Computed values

According to r²SCAN+SOC, positive charge carriers (holes) in TaAg3S4 (space group P-43m) has a thermopower at 300 K for a doping level of 1e+18 cm⁻³ of 542 μV K⁻¹, a thermopower at 300 K for a doping level of 1e+19 cm⁻³ of 350 μV K⁻¹, a thermopower at 300 K for a doping level of 1e+20 cm⁻³ of 193 μV K⁻¹ and a thermopower at 300 K for a doping level of 1e+21 cm⁻³ of 76 μV K⁻¹. According to r²SCAN and r²SCAN+rVV10, In(TeO3)Br (space group P21/c) has an optical dielectric constant of 4.37, an ionic part of the relative permittivity of 8.93, an optical refractive index of 2.09, a Δn of 0.227, a normal-incidence reflectance below the band gap of 0.124 and an electronic polarizability volume of 13.1 Å³ per formula unit. At the r2SCAN level, stannite-type SnCdCu2S4 shows a compressive thermal stress along a per unit temperature rise in a fixed cell at 300 K of 2.1 MPa/K, a thermal pressure coefficient along the b axis at 300 K of 2.1 MPa/K and a compressive thermal stress along c per unit temperature rise in a fixed cell at 300 K of 1.9 MPa/K. According to r2SCAN, Sr2B5O9(OH)·H2O (space group P1) has a maximum polar-mode LO frequency ωLO of 3803 cm^-1. According to r2SCAN, Na2Al(OH)4Cl (space group P4/nmm) has a largest phonon frequency in the Brillouin zone of 3719 cm^-1, a frequency of the highest longitudinal optical (LO) mode at the Γ point of 3719 cm^-1, an arithmetic mean of the phonon frequencies of 766 cm^-1, a Debye temperature from the mean phonon frequency of 1469 K, a widest phononic band gap of 2595 cm^-1 and an E_ZPE of 142.4 meV per atom. At the r²SCAN+SOC level, electron carriers in HgAg4Ge2S7 (space group Cc) shows a maximum power factor divided by relaxation time at 300 K of 1.6 ×10¹⁰ W/(m K² s), a maximum power factor divided by relaxation time at 600 K of 4.3 ×10¹⁰ W/(m K² s) and a maximum power factor divided by relaxation time at 900 K of 7.5 ×10¹⁰ W/(m K² s). According to r²SCAN+SOC, positive charge carriers (holes) in ZnBa2O3 (space group C2/c) (remark: The holes are so heavy that they may hop rather than move in bands, which the calculation assumes) has a thermopower at 900 K for a doping level of 1e+18 cm⁻³ of 875 μV K⁻¹, a thermopower at 900 K for a doping level of 1e+19 cm⁻³ of 676 μV K⁻¹, a thermopower at 900 K for a doping level of 1e+20 cm⁻³ of 478 μV K⁻¹ and a thermopower at 900 K for a doping level of 1e+21 cm⁻³ of 280 μV K⁻¹. According to r²SCAN+U and HSE06, V2MnO6 (space group C2/c) has an optical dielectric constant of 4.11, an ionic part of the relative permittivity of 4.59, an optical refractive index of 2.03, a Δn of 0.045, a normal-incidence reflectance below the band gap of 0.115 and an electronic polarizability volume of 15.4 Å³ per formula unit. According to r2SCAN, double perovskite TaAlCa2O6 has an electron Fröhlich parameter αe of 3.56, an electron polaron binding energy of 305 meV, an e⁻ polaron eff. mass of 3.8 m0 and an average longitudinal optical (LO) phonon energy of 82 meV. At the r2SCAN level, ThPr2S5 (space group Pnma) (300 K) shows a frequency at which the normalised accumulated lattice thermal conductivity reaches 50% of 40 cm^-1 and a frequency at which the normalised accumulated lattice thermal conductivity reaches 90% of 98 cm^-1. According to r2SCAN, IrAsTe (space group P2_13) has an Ir root mean square displacement (1D RMSD) at 0 K of 0.026 angstrom, an As root mean square displacement (1D RMSD) at 0 K of 0.034 angstrom and a Te root mean square displacement (1D RMSD) at 0 K of 0.030 angstrom. According to r²SCAN+SOC, electrons in Ag3VSe3S (space group R3m) (remark: The undoped crystal's own electrons and holes change the coefficient by 10 μV/K or more up to 10¹⁹ per cm³ at 600 K and up to 10²⁰ at 900 K, and the second set's often at heavier doping and lower temperature too. Those values, of which some even have their sign reversed, hang on the gap, and on giving electrons and holes the same relaxation time. r2SCAN usually makes a gap too narrow. HSE06 gives these bands a gap of 1.53 eV; The electrons are so heavy that they may hop rather than move in bands, which the calculation assumes) has a maximum power factor divided by relaxation time at 300 K of 26 ×10¹⁰ W/(m K² s), a maximum power factor divided by relaxation time at 600 K of 30 ×10¹⁰ W/(m K² s) and a maximum power factor divided by relaxation time at 900 K of 28 ×10¹⁰ W/(m K² s). At the r2SCAN level, BaVO6P (space group P2_1/c) shows a shortest P–O distance of 1.51 angstrom, a shortest V–O distance of 1.62 angstrom and a shortest Ba–O distance of 2.63 angstrom. At the r²SCAN+U level, IrMn2Ba3O9 (space group R-3m) shows an average second-order on-site IFC of Ba atoms of 91 N/m, an average second-order on-site IFC of Mn atoms of 351 N/m, an average second-order on-site IFC of Ir atoms of 610 N/m and an average second-order on-site IFC of O atoms of 168 N/m. According to r2SCAN, ordered BeGeAs0.5P1.5 (space group C2) (remark: signs depend on the cell's orientation) has a piezoelectric polarisation per unit strain, e14 of 0.07 C/m², a piezoelectric polarisation per unit strain, e16 of -0.12 C/m², a piezoelectric polarisation per unit strain, e21 of -0.15 C/m², a piezoelectric polarisation per unit strain, e22 of -0.02 C/m², a piezoelectric polarisation per unit strain, e23 of 0.07 C/m² and a piezoelectric polarisation per unit strain, e25 of 0.09 C/m². At the HSE06+SOC level, positive charge carriers (holes) in BiYO4 (space group I4_1/a) shows a thermopower at 600 K for a doping level of 1e+18 cm⁻³ of 876 μV K⁻¹, a thermopower at 600 K for a doping level of 1e+19 cm⁻³ of 678 μV K⁻¹, a thermopower at 600 K for a doping level of 1e+20 cm⁻³ of 479 μV K⁻¹ and a thermopower at 600 K for a doping level of 1e+21 cm⁻³ of 281 μV K⁻¹.